compound & space group & system & functional & remark & result \\
\hline
Ru5Mg2B4 & Pbam, orthorhombic & structure optimized with r2SCAN, axes chosen so that b > a > c & HSE06 & - & a-axis ρ₀λ figure of merit in the constant-mean-free-path approximation 34.6 ×10⁻¹⁶ Ω m²; (ρ₀λ)_b, constant mean free path 20.6 ×10⁻¹⁶ Ω m²; c-axis ρ₀λ figure of merit in the constant-mean-free-path approximation 18.0 ×10⁻¹⁶ Ω m²; ρλ product (constant mean free path, from the direction-averaged conductivity) 22.5 ×10⁻¹⁶ Ω m² \\
wurtzite AlN & - & substitutional Se impurity at the N site (SeN), N_defect = 1e20 cm^-3, charge state -1, free-carrier scattering omitted & r2SCAN + T-matrix and Boltzmann transport & this method missed its lab check on dopants that give free carriers; the defect's scattering is probably a little low & average phonon-defect scattering rate at 2 THz due to force-constant changes only 0.51 ns⁻¹; average phonon-defect scattering rate at 3 THz due to force-constant changes only 2.8 ns⁻¹; average phonon-defect scattering rate at 4 THz due to force-constant changes only 10 ns⁻¹; average phonon-defect scattering rate at 6 THz due to force-constant changes only 120 ns⁻¹; average phonon-defect scattering rate at 8 THz due to force-constant changes only 170 ns⁻¹; average phonon-defect scattering rate at 12 THz due to force-constant changes only 140 ns⁻¹ \\
amorphous In-Ga-O with In:Ga = 1:2 & - & Ga atom (bonded to 4 O at 1.81 to 1.87 Å), no defects, quench #2 & r2SCAN with semicore states & such values missed their lab check; a learned potential made the glass & ⁷¹Ga quadrupole coupling constant (C_Q) 17.4 MHz \\
Si-Ge bond breaking by OH⁻(aq) in SiGe modeled as a SiHF2-GeH3 cluster & - & 3 additional explicit H₂O, etchant at 1 mol L⁻¹, associative reaction path & LC-ωPBE-D3(BJ)/SMD//B3LYP-D4 & this method missed its lab check; the change with temperature is unreliable; rough, as its top isn't a saddle; ωB97M-V's barriers for Ge and SiGe are far above those from measured etch rates & log₁₀(k_TST/s⁻¹) per bond (80 °C, [etchant] = 1 M) 5.2 \\
tetragonal HfO2 in P42/nmc with Ca at 3.12% of the cation sites, compensating O vacancies at 1.56% and non-compensating O vacancies at 1.56% of the O sites & - & σ = 0, single SQS configuration, Hf31CaO62 & r2SCAN+rVV10 & the tetragonal cell is distorted, and is tetragonal only on average & average effective coordination number of Ca 6.7; mean bond length at Ca sites 2.354 angstrom; average effective coordination number of Hf 6.5; mean bond length at Hf sites 2.132 angstrom; average effective coordination number of O 3.4; mean bond length at O sites 2.137 angstrom \\
β-Ga2O3 & - & C–C complex (CO–CO), charge +2, at a 3-fold site of O, C1 symmetry, local vibrational mode: the only one, mainly a stretch of C-C & HSE06 at r2SCAN's lattice & its lab check passed, but had no case like this & mode frequency (harmonic) 1981 cm⁻¹ \\
clean (001) face of TiSi2 in the C54 structure & - & surface Ti atom (bonded to H and 8 Si, and to C of the adsorbate; level with the adsorbate-free surface's top heavy atom) beside reacted Pt(MeCp)Me3 (split into C3H9Pt (on Si and Ti) and C6H7 (on Ti)), surface concentration Γ = 0.64 nm⁻² & r2SCAN ΔSCF on r2SCAN+rVV10 geometries & its lab check passed, but had no case like this; the thin slab distorts; the surface is metastable, as it has a lower form; its calibration, in a metal, may not carry over; other products may be lower & Ti 2p3/2 core-level binding energy relative to EF (calibrated against one experimental peak) 454.09 eV \\
gas-phase reaction SiH3(NHtBu) → SiH2 + tBuNH2 & - & - & PBE0-D3(BJ) & - & absolute wavenumber of the transition state's imaginary normal mode 1553 cm⁻¹; internuclear distance of the partially broken Si-H bond in the activated complex 1.627 angstrom; internuclear distance of the partially broken Si-N bond in the activated complex 1.865 angstrom; N-H distance of the forming bond at the TS 1.371 angstrom \\
O adsorbed on clean Al(111), coverage 1.2 nm⁻² & - & reaction H2O(g) → O(surface) + H2(g), simulation cell with a 0.83 nm² cross-section parallel to the surface & rev-vdW-DF2//r2SCAN+rVV10 & r2SCAN+rVV10 missed its lab check & mean ΔE_rxn from zero up to this coverage -1.96 eV \\
the reaction CH3C(C)CHCCH2* → CH3C(C)CH* + CH2C* on Ru(0001) & - & - & rev-vdW-DF2 & - & r‡(C–C), breaking bond 1.89 angstrom; absolute value of the transition-state imaginary frequency, frozen slab 406 cm⁻¹; net charge on the adsorbate at the saddle point (Bader partitioning) -1.00 e; change in forward activation energy on including zero-point energy -0.06 eV \\
HfBr4 adsorbed on Si(100)-(2×1), with one Cl on each dimer atom & - & coverage 0.85 per nm², intact & HSE06-D3//r2SCAN+rVV10 & not checked against measurements; at best metastable, as a reacted form is lower in r2SCAN+rVV10 & E_slab+ads − E_slab − E_ads,free -0.53 eV \\
perovskite modification of SrGeO3 & - & SG I4/mcm, σij = 0, pseudocubic a ≤ b ≤ c & PBEsol & not checked against measurements; its symmetry isn't settled & average cation–anion–cation bond angle between linked octahedra 173.4 ° \\
beta-Si3N4 & - & substitutional Fe impurity at the Si site (FeSi), charge -1, spin 5/2, about Cs symmetry, nucleus: N with 2 Si at 1.68 Å and 1 Fe at 1.90 Å, 1.9 Å from the atom with the most spin & PBEsol on HSE06 geometries & - & isotropic ¹⁴N hfcc 4.75 MHz; ¹⁴N dipolar HFCC A_dip (A∥ = A_iso + 2A_dip) -1.02 MHz; e²Qq/h (¹⁴N) -1.04 MHz; spin-up minus spin-down electron count in the atom's Voronoi cell 0.219 electrons \\
the gas-phase reaction HfCl4 + cyclo[OSiH2OSiH2OSiH2] → Hf(OSiH2OSiH2OSiH2Cl)Cl3 & - & second reactant: a molecular model of a siloxane ring of three Si; surface modeled: silica & ωB97X-D3(BJ) & the new group bends back onto the metal, which a surface may not allow & distance in the product between the formerly bonded Hf and Cl atoms 4.98 angstrom; Hf-Cl Mayer BO (cleaved bond, product) 0.00; r(Hf–O) for the bond formed in the product 1.92 angstrom; MBO(Hf–O) for the new bond in the product 1.04; r(Si–Cl) for the bond formed in the product 2.05 angstrom; MBO(Si–Cl) for the new bond in the product 1.16 \\
AlH2(Me-amd) adsorbed on Al-terminated θ-CuAl2(001) & - & Me-amd: N,N'-dimethylacetamidinate & detailed balance with unit sticking on optB88-vdW//rev-vdW-DF2 & the same calculation in rev-vdW-DF2 missed its lab check on binding energies & common logarithm of the desorption rate coefficient k_des in s⁻¹ at 200 °C -1.5; common logarithm of the desorption rate coefficient k_des in s⁻¹ at 300 °C 2.5; common logarithm of the desorption rate coefficient k_des in s⁻¹ at 400 °C 5.3 \\
gas-phase ion-pair formation e⁻ + GaH2(NMe2) → GaH(NMe2)⁺ + H⁻ + e⁻ & - & - & ωB97M-V//ωB97X-D3(BJ) & not checked against measurements & Eth (thermochemical, 0 K) 9.26 eV \\